Computed values

- In2GaBi in P21/m: r2SCAN+rVV10 average Bader charge of In 0.09 e, average Bader charge of Ga -0.08 e, average Bader charge of Bi -0.10 e
- NaK₃Po₂ in #72: r2SCAN+rVV10 average Bader charge of K 0.76 e, average Bader charge of Na 0.80 e, average Bader charge of Po -1.54 e
- Zr₄HfScSi₄ in #83: r²SCAN average Bader charge of Sc 1.34 e, average Bader charge of Hf 0.89 e, average Bader charge of Zr 1.17 e, average Bader charge of Si -1.72 e
- Ra3IrO6 in C2/m: r²SCAN average Bader charge of Ra 1.61 e, average Bader charge of Ir 2.29 e, average Bader charge of O -1.19 e